| crystal | space group | system | functional | result |
|---|---|---|---|---|
| HfAgZnIn | P4mm | - | PBEsol | mean density of states in a window of roughly ±0.2 eV centred on E_F 0.440 states/eV per atom; mean Fermi speed 5.616 10⁵ m/s; isotropic shear modulus μ (Hill approximation) 43.10 GPa; VRH-averaged elastic modulus E 114.0 GPa; elastic tensor component C11 152.9 GPa; elastic tensor component C12 80.97 GPa |
| SnTe | Pnma | -3% biaxial strain in the (100) plane | rVV10 | mean density of states in a window of roughly ±0.2 eV centred on E_F 0.064 states/eV per atom; total energy per atom referenced to zero strain 15.67 meV atom⁻¹; mean in-plane stress σ_∥ (positive = tensile) -2.586 GPa |
| ordered InP0.25Sb0.75 | R3m | - | HSE06 | mean density of states in a window of roughly ±0.2 eV centred on E_F 0.028 states/eV per atom; isotropic shear modulus μ (Hill approximation) 24.84 GPa; VRH-averaged elastic modulus E 63.59 GPa; elastic tensor component C11 84.60 GPa; elastic tensor component C12 31.40 GPa; elastic tensor component C13 26.94 GPa |
| Zr3NbSi2C2 | P3m1 | - | WC | mean density of states in a window of roughly ±0.2 eV centred on E_F 0.493 states/eV per atom |
| BiGa3S2Te4 | R3m | - | r2SCAN+D3(BJ)-ATM+SOC | mean density of states in a window of roughly ±0.2 eV centred on E_F 0.247 states/eV per atom |
| HfMo3C2N2 | P-3m1 | on the lattice of NbMo3C2N2 | optB88-vdW | mean density of states in a window of roughly ±0.2 eV centred on E_F 0.237 states/eV per atom |
| TiAgSn | F-43m | on the lattice of ScAgSn | r²SCAN | mean density of states in a window of roughly ±0.2 eV centred on E_F 1.437 states/eV per atom; mean Fermi speed 0.992 10⁵ m/s; spin polarization near E_F 90.16 %; largest atomic spin magnetic moment 0.952 μ_B |
| CSi3 | P2/m | - | optB88-vdW | mean density of states in a window of roughly ±0.2 eV centred on E_F 0.181 states/eV per atom |